Simulation summary

Crystal & Space group & Case & Method & Result \\
\hline
Nb5N6 & P63/mcm & +3.6% uniaxial strain along [11-20] & PET-OMAD-S (machine-learned potential) & strain energy E$_s$ 15.19 meV per atom; uniaxial stress (+ tensile, − compressive) 12.44 GPa \\
LiMg$_2$Pt & #225 & biaxial ε$_∥$ = -1%, (111) plane & PET-OMAD-S (machine-learned potential) & strain energy E$_s$ 1.665 meV per atom; ⟨σ$_∥$⟩ (tension positive) -1.673 GPa \\